First-principles data

With DFT (PBEsol), we obtain for Sc substituting for La in Mg2LaPd2 (space group I4/mmm) (1 in 5) a lattice parameter along the a axis of 4.055 Å, a lattice parameter c of 12.44 Å, a mean dopant-site bond length (CN = 8) of 3.061 Å and a per-atom volume change ΔV/V0 of -2.385 %.

Calculations on the (010) surface of CoCrP2 (space group P21/m) (7.7 Å film) with DFT-LDA (remark: doubtful: it includes the strain energy of another functional's geometry) yield a surface energy per unit area of 2.6 J/m^2.

Calculations on a neutral vacancy on the S sublattice in Cd4SSe3 (space group C2/m, No. 12) (vs. pure elements, 32 atoms/cell) with r²SCAN+D3(BJ)-ATM (remark: doubtful: it includes the strain energy of another functional's geometry) yield a ΔEf of 2.7 eV.

With DFT-LDA, we obtain for a neutral Y-on-Ni antisite in YNi2GeP (space group I4mm) (25-atom cell, from the pure elements) (remark: doubtful: it includes the strain energy of another functional's geometry) a ΔEf of 1.9 eV.

With PET-OMAD-S (machine-learned potential), we obtain for Ag3TeSe3Cl (space group R3m) a cell volume per atom of 27 Å^3/atom.

With r²SCAN+rVV10, we obtain for MgScZn3 (space group Cmcm, No. 63) a cell volume per atom of 17 Å^3/atom.

With r2SCAN meta-GGA, we obtain for a (0 1 0) slab of Hf2Ni2GaBi (space group I-42d, No. 122) (d_slab = 8.5 Å) a conduction band minimum below the vacuum level of 4.0 eV.

Calculations on Ti on the Nb site (site 2 of 4) in VNb4O12 (space group P1, No. 1) (1 out of 8) with HSE06 hybrid DFT yield a substitutional energy of 0.1 eV.

With BEEF-vdW, we obtain for Sr on the U site in U2PtC2 (space group I4/mmm, No. 139) (1 out of 10) a density of states within about 0.4 eV of the Fermi energy of 1.558 states/eV per atom, a spin polarisation of the electronic states near the Fermi level of 66.33 %, a total magnetization of the cell of 12 Bohr magnetons and a maximum local spin moment of 1.426 Bohr magnetons.

With r2SCAN meta-GGA, we obtain for a (1 0 0) slab of Nb3WMo6 (space group P21/m, No. 11) (d_slab = 15.0 Å) an average distance from each atom to its closest neighbor of 2.669 Å, a vertical distance between the film's topmost and bottommost nuclei of 14.00 Å and a min. internuclear distance of 2.430 Å.

With AM05, we obtain for a (0 1 0) slab of BaScCuTe3 (space group P21/m, No. 11) (d_slab = 8.5 Å) a calculated E_gap of 1.3 eV.

Calculations on a (1 0 0) slab of NbSn2 (space group I4/mmm, No. 139) (d_slab = 7.3 Å) with PET-MAD-S 1.6 (machine-learned potential) yield a surface energy per unit area of 1.4 J/m^2.